First-principles data

Within r2SCAN, fluorine interstitial (F_i) in a-In-Ga-Zn-O with In:Ga:Zn = 1:1:2 (fluoride site at q = -1, bond lengths F–Zn 1.98 and 2.04 Å, F–In 2.46 Å, E_F at the CBM, relative to ½F2) (remark: a learned potential made the glass; not checked against measurements; one site in one model) is found to have a formation energy (charge -1) of -3.46 eV.
Within ωB97X-D3(BJ), gaseous AlMe(OSiH3) (name: methyl(siloxo)aluminium) is found to have a zero-point energy of 1.769 eV.
Within rev-vdW-DF2, the reaction SiCl2* → SiCl* + Cl* on Si-terminated C54-TiSi2(111) (remark: this method missed its lab check; the saddle has no imaginary mode on a rigid slab; the surface itself rearranges) is found to have an activation barrier from the adsorbed reactant of 0.49 eV and an energy of the transition state relative to the gas-phase reactant of -1.47 eV.
CH3OH on Mo(321) was studied in r2SCAN+rVV10//rev-vdW-DF2 (remark: the same calculation in rev-vdW-DF2 missed its lab check), where its adsorption energy (negative if bound) equals -1.20 eV and its formation energy (against CH4(g), H2O(g) and H2(g)) equals 0.08 eV.
Within harmonic transition-state theory on optB88-vdW//rev-vdW-DF2, the bond-breaking step BCl2* → BCl* + Cl* on boron-precovered ruthenium (0001), 23.6 B nm⁻² (cell cross-section 1.02 nm^2) (remark: the same calculation in rev-vdW-DF2 missed its lab check on clean surfaces' barriers; the layer has a lower arrangement that the search missed; the barrier may be too high, as the path starts above the reactants' lowest state; the surface itself rearranges; the layer rearranges into a lower form than its reference; the search may have missed a lower arrangement of the layer) is found to have a log10 of the forward rate constant in s⁻¹ (200 °C) of 6.1, a log10 of the forward rate constant in s⁻¹ (300 °C) of 7.2 and a log10 of the forward rate constant in s⁻¹ (400 °C) of 8.0.
Within HSE06//r2SCAN+rVV10, an individual molybdenum atom adsorbed on Si(111) whose outermost atoms are each terminated by one fluorine atom (remark: the same calculation in r2SCAN+rVV10 missed its lab check on barriers; the adatom is metastable, as it's lower once it enters or rearranges the surface; it may sink or react before it hops; functionals disagree on its spin; an idealized termination) is found to have a hopping diffusion barrier in the easiest direction of 1.252 eV.
Within B2GP-PLYP-D3(BJ)//ωB97X-D3(BJ), the process e⁻ + SnF4(OH2) → SnF3(OH2)⁻ + F (DEA, gas phase, product anion as loosely associated fragments) (remark: not checked against measurements) is found to have a thermochemical threshold energy at 0 K of 0.43 eV.
Within DD-PBE0 on HSE06 geometries, Li at the Zn position complexed with F at the O position (LiZn–FO) in InGaZnO4 (IGZO) (P2/m) (Ga and Zn ordered in rows, charge +1, spin 1/2, on the O site with 3 In and 1 Zn at a mean 2.12 Å, about Cs symmetry, nucleus: O with 2 Ga at 1.97 Å and 1 Li at 2.13 Å, with the most spin) is found to have an isotropic ¹⁷O hyperfine coupling a of -51.4 MHz, an axial ¹⁷O hyperfine coupling b (A∥ = a + 2b) of -124 MHz, a quadrupole coupling eQVzz/h of ¹⁷O of -12.6 MHz and a net spin on the atom (in its Voronoi cell) of 0.810 electrons.
Within CCSD(T)//PBE0-D3(BJ), the gas-phase reaction Rh(EtCp)(cod) → Rh(cod) + EtCp (cod: 1,5-cyclooctadiene) (remark: not checked against measurements) is found to have a bond dissociation enthalpy at 298 K of 417.2 kJ/mol.
gaseous TaH5⁻ (doublet, anion of: tantalum pentahydride) was studied in ωB97X-D3(BJ), where its Hirshfeld charge on the Ta atom equals 0.09 e, its least positive Hirshfeld charge on one H atom equals -0.22 e, its most positive Hirshfeld charge on one H atom equals -0.19 e, its Hirshfeld spin population on the Ta atom equals 0.93, its lowest Hirshfeld spin population on one H atom equals 0.00 and its highest Hirshfeld spin population on one H atom equals 0.02.
a (110)-oriented rock-salt MgO/BeO superlattice (layer thicknesses of 1 and 1 cation planes, stress-free P21 structure) was studied in r2SCAN+rVV10 (remark: not checked against measurements; the rock-salt cell is probably only metastable), where its mean bond length of Mg equals 2.094 Å, its shortest bond of Mg equals 2.022 Å, its effective coordination number of Mg equals 5.8, its largest displacement of Mg from its ideal site equals 0.17 Å, its mean bond length of Be equals 1.559 Å and its shortest bond of Be equals 1.550 Å.
A N vacancy defect complexed with F at the O position (VN–FO) in sinoite (disilicon dinitride oxide) (charge -2, atom: F with 1 Si at 1.71 Å, part of the defect) was studied in HSE06 ΔSCF on r2SCAN geometries (remark: such values missed their lab check, which had only other elements), where its core-level F 1s binding-energy shift (relative to F on O's site at charge +1) equals -6.07 eV.
Within r2SCAN+rVV10, a free-standing (110) film of 6 cation layers cut from monoclinic (P21/c) HfO2 (bare) (remark: not checked against measurements) is found to have an effective coordination number in cation layer 1 (counted from the surface, mean of both faces) of 5.3, an effective coordination number in cation layer 2 (counted from the surface, mean of both faces) of 6.5 and an effective coordination number in cation layer 3 (counted from the surface, mean of both faces) of 6.7.
Within r2SCAN+rVV10, a shorted capacitor of wurtzite Al0.67Sc0.33N (0001) between Si-ended CoSi2(111) electrodes (8 cation planes thick, ordered alloy with zigzag chains of the rarer cation, fluorite-type CoSi2 strained to fit the film, abrupt single-domain model, polarized from bottom to top, with one N moved from the film's outermost layer into the electrode at the bottom interface, one per 83 Å², neutral cell, planes counted from the interface that the polarization points away from) (remark: not checked against measurements; an electrode reconstructed) is found to have a mean cation Bader charge in cation plane 7 of 2.23 e and a mean cation Bader charge in cation plane 8 of 2.15 e.
Interstitial Ti (Ti_i) in wurtzite gallium nitride (charge +2, spin 1, about C3v symmetry, nucleus: Ga with 4 N at 1.82 to 2.12 Å and 1 Ti at 2.34 Å, 2.34 Å from the atom with the most spin, mean of 3 alike) was studied in DD-PBE0 on HSE06 geometries (remark: the isotropic part lacks core polarization), where its isotropic ⁶⁹Ga hyperfine coupling a equals 40.6 MHz and its axial ⁶⁹Ga hyperfine coupling b (A∥ = a + 2b) equals 8.03 MHz.
Within PBE0-D3(BJ)//ωB97X-D3(BJ), cleavage of the InF3–CO bond in gas-phase InF3(CO) (remark: not checked against measurements) is found to have a bond dissociation energy at 0 K of 0.49 eV.
Within r2SCAN on HSE06 geometries, Ge on Si's site next to N on O's site in α-quartz SiO2 (P3221) (charge 0, spin 1/2, about C1 symmetry, nucleus: Ge with 3 O at 1.73 Å and 1 N at 1.80 Å, part of the defect, 1.8 Å from the atom with the most spin) is found to have a quadrupole coupling eQVzz/h of ⁷³Ge of 21.6 MHz and a net spin on the atom (in its Voronoi cell) of 0.000 electrons.
Within DD-PBE0 on r2SCAN geometries, an interstitial metal atom, Na, in a-SiN:H with hydrogen concentration of 20 at.% (total charge +1, E_F halfway between the band edges, sample mean over cells with the metal at each cell's lowest-energy site) (remark: not checked against measurements; the glass is a bond-switching model; the guest binds to a flaw of the glass in some cells) is found to have a solution energy (against a free Na atom) of -2.16 eV.
Within BEEF-vdW on rescaled rev-vdW-DF2 geometries, substitutional S at the Si site 4.2 Å below the Ru/Si-terminated CsCl-type RuSi(110) surface (remark: the same calculation in rev-vdW-DF2 missed its lab check on pure metals) is found to have a substitution energy (S taken from gaseous H2S minus H2, Si returned to solid Si) of 2.24 eV.
The reaction Ru(tmm)(CO)3 → Ru(tmm)(CO)2* + CO (Ru(tmm)(CO)3 = tricarbonyl(trimethylenemethane)ruthenium) at a full inhibitor layer of acetylacetone (enol) (bound by Hacac + OH* → C5H7O2* + H2O; 2.0 per nm²), less one molecule per cell, on amorphous TiO2 surface with an OH density of 4.1 nm⁻² (lateral cell area 1.46 nm², under 10 Pa of gas) was studied in transition-state theory on optB88-vdW//r2SCAN+rVV10 (remark: not checked against measurements; one patch of a glass that a learned potential made; with estimated vibrations), where its Arrhenius activation energy of desorption of the gaseous product (250 °C) equals 0.30 eV and its log10 of the rate constant of desorption of the gaseous product in s⁻¹ (250 °C) equals 11.4.
Within HSE06 on r2SCAN geometries, an In atom (bonded to 6 O at 2.09 to 2.25 Å) in amorphous In-Ga-Zn oxide (In:Ga:Zn = 4:1:1) (defect-free, quenched sample 1) (remark: such values missed their lab check, which had only other elements; a learned potential made the glass) is found to have a quadrupole coupling C_Q of ¹¹⁵In of -175 MHz.
Within ωB97X-D3(BJ), gaseous TiCl(NH2)⁻ (doublet, anion of: amidochlorotitanium) is found to have a Ti-Cl distance of 2.325 Å, a Ti-N distance of 1.948 Å and a Cl-Ti-N angle of 156 degrees.
Within LAK on r2SCAN geometries, Zn-site-doped ZnO (P63mc, [Lu]/([Lu]+[Zn]) = 6.25%, N_Lu = 2.6×10²¹ cm⁻³) (periodically doped with neutral impurities, r2SCAN cell parameters from before doping, excluding SOC) (remark: the same calculation in HSE06 missed its lab check) is found to have an optical effective mass along c (undoped host with as many electrons in rigid bands) of 0.567 m_e and an optical effective mass perpendicular to c (undoped host with as many electrons in rigid bands) of 0.586 m_e.
Within HSE06 on r2SCAN+rVV10 geometries, a 5-layer stack of MoS2 in AbA CaC AbA CaC AcA stacking (stacking sequence read from the bottom up, capital letters denote anions) (remark: not checked against measurements) is found to have a mean electrostatic potential at layer 2's atoms minus layer 1's (from the bottom) of 56.4 mV, a mean electrostatic potential at layer 3's atoms minus layer 2's (from the bottom) of -49.8 mV, a mean electrostatic potential at layer 4's atoms minus layer 3's (from the bottom) of 49.6 mV and a mean electrostatic potential at layer 5's atoms minus layer 4's (from the bottom) of -6.7 mV.